{"compound": "Al10Rh2Mg", "space_group": "Cmcm", "method": "r2SCAN", "small-sphere absorption in water over the 400–700 nm range [μm²/μm³]": 8.9, "small-sphere absorption in water over the 700–1350 nm range [μm²/μm³]": 3.1}
{"compound": "Ca2Pt6As", "space_group": "C2/m", "method": "r2SCAN", "plasma frequency ω_p [eV]": 4.00, "root-mean-square Fermi velocity [×10⁵ m/s]": 4.90, "resistivity–mean free path product (ρλ) [×10⁻¹⁶ Ω m²]": 15.8, "minimum plasma frequency [eV]": 3.48, "largest intraband plasma frequency [eV]": 4.65, "resistivity × MFP along the best axis [×10⁻¹⁶ Ω m²]": 11.5}
{"compound": "Rh9Sr2B6", "space_group": "P6/mmm", "method": "r2SCAN", "mean Bader basin volume V_Bader of Sr [Å³]": 17.0, "mean Bader basin volume V_Bader of Rh [Å³]": 17.3, "mean Bader basin volume V_Bader of B [Å³]": 7.7}
{"compound": "InAu2BaGe", "space_group": "P4/nmm", "method": "r2SCAN", "avg. Bader charge (Ba) [e]": 1.32, "avg. Bader charge (Au) [e]": -0.88, "avg. Bader charge (In) [e]": 0.35, "avg. Bader charge (Ge) [e]": 0.09}